First-principles data

compound; space group; functional; calculated E_gap [eV]
ZnTeO4; No. 13; RS-DDH; 3.46